First-principles data

r2SCAN gives TiNbNi6 (space group Pmm2) a density of 8.71 g/cm³, an energy above competing phases of 30 meV/atom, a cohesive energy of 5.20 eV/atom and a states at Fermi level of 0.63 per eV per atom.

r2SCAN gives B6 Ti2 W1 (space group P6/mmm, hexagonal) a density of 7.46 g/cm³, an energy above competing phases of 49 meV/atom, a cohesive energy of 6.85 eV/atom and a states at Fermi level of 0.27 per eV per atom.

r2SCAN predicts that B2 Ir1 Y1 (space group Amm2, orthorhombic) has a density of 8.41 g/cm³, a cohesive energy of 6.53 eV/atom and a states at Fermi level of 0.196 per eV per atom.

r2SCAN predicts that Al1 O6 Ta2 (space group P4₂/mnm, tetragonal) has a density of 8.36 g/cm³, an energy above competing phases of 34 meV/atom and a cohesive energy of 7.13 eV/atom.

r2SCAN gives Ni12 Sc1 Ti3 (space group Im3̄m, cubic) a density of 7.98 g/cm³, an energy above competing phases of 6 meV/atom, a cohesive energy of 5.06 eV/atom and a states at Fermi level of 0.28 per eV per atom.

r2SCAN predicts that H1 P3 Si2 (space group Cc, monoclinic) has a density of 2.34 g/cm³, an energy above competing phases of 47 meV/atom and a cohesive energy of 3.74 eV/atom.

r2SCAN gives Cu6 Ni4 Pt4 Sb5 (space group I4̄, tetragonal) a density of 11.81 g/cm³, a cohesive energy of 4.16 eV/atom and a states at Fermi level of 0.316 per eV per atom.

r2SCAN predicts that Hf1 N3 Y2 (space group C2/m, monoclinic) has a density of 8.22 g/cm³, an energy above competing phases of 2 meV/atom, a cohesive energy of 6.81 eV/atom and a states at Fermi level of 0.17 per eV per atom.

r2SCAN gives Ta4W3C6 (space group R3) a density of 15.20 g/cm³, an energy above competing phases of 158 meV/atom, a cohesive energy of 8.12 eV/atom and a states at Fermi level of 0.23 per eV per atom.

r2SCAN predicts that Cd3Al7B12 (space group P-6m2) has a density of 4.62 g/cm³, an energy above competing phases of 48 meV/atom, a cohesive energy of 4.67 eV/atom and a states at Fermi level of 0.16 per eV per atom.

r2SCAN gives As2 Pd2 Sr1 (space group P4/nmm, tetragonal) a density of 7.48 g/cm³, an energy above competing phases of 8 meV/atom, a cohesive energy of 3.98 eV/atom and a states at Fermi level of 0.48 per eV per atom.

r2SCAN+D4 gives Bi2 Ge1 S4 (space group R3̄m, rhombohedral) a density of 5.96 g/cm³ and an energy above competing phases of 70 meV/atom.

r2SCAN gives Pt5 Si1 Th1 (space group P4/mmm, tetragonal) a density of 16.85 g/cm³, an energy above competing phases of 21 meV/atom, a cohesive energy of 6.54 eV/atom and a states at Fermi level of 0.27 per eV per atom.

r2SCAN+rVV10 predicts that GdO2 (space group C2/m) has a density of 7.87 g/cm³, an energy above competing phases of -37 meV/atom and a cohesive energy of 6.52 eV/atom.

r2SCAN gives Cu1 F6 V1 (space group P1̄, triclinic) a density of 3.93 g/cm³, an energy above competing phases of -27 meV/atom and a cohesive energy of 4.36 eV/atom.

r2SCAN predicts that Ca2 O8 Pt3 (space group R3̄m, rhombohedral) has a density of 7.67 g/cm³, an energy above competing phases of -19 meV/atom and a cohesive energy of 4.92 eV/atom.

r2SCAN+rVV10 gives BaY4Ga5 (space group Pmma) a density of 5.39 g/cm³, an energy above competing phases of 32 meV/atom, a cohesive energy of 4.16 eV/atom and a states at Fermi level of 0.55 per eV per atom.

r2SCAN+rVV10 predicts that Be2 O7 V2 (space group P1̄, triclinic) has a density of 3.79 g/cm³, an energy above competing phases of 76 meV/atom and a cohesive energy of 6.04 eV/atom.

r2SCAN gives Hf4 Sc18 Zn41 (space group P3, trigonal) a density of 6.46 g/cm³, an energy above competing phases of 22 meV/atom, a cohesive energy of 2.88 eV/atom and a states at Fermi level of 0.56 per eV per atom.

r2SCAN+rVV10 gives Pt2Ga3 (space group P-3m1) a density of 12.30 g/cm³, an energy above competing phases of 17 meV/atom, a cohesive energy of 4.90 eV/atom and a states at Fermi level of 0.24 per eV per atom.

PBEsol gives Al1 Ca2 La2 Si3 (space group Imm2, orthorhombic) a density of 3.93 g/cm³, an energy above competing phases of 44 meV/atom and a states at Fermi level of 0.48 per eV per atom.

r2SCAN+U+rVV10 predicts that nickel niobate (NiNb₂O₆) (space group P4₂/mnm, tetragonal) has a density of 5.59 g/cm³ and an energy above competing phases of 32 meV/atom.

r2SCAN+rVV10 gives Al1 Ba1 Ga1 Ir2 (space group P4/nmm, tetragonal) a density of 9.58 g/cm³, an energy above competing phases of 42 meV/atom, a cohesive energy of 5.52 eV/atom and a states at Fermi level of 0.45 per eV per atom.

r2SCAN gives C3 Pb1 Zr4 (space group P6₃/mmc, hexagonal) a density of 7.97 g/cm³, an energy above competing phases of 1 meV/atom, a cohesive energy of 6.97 eV/atom and a states at Fermi level of 0.28 per eV per atom.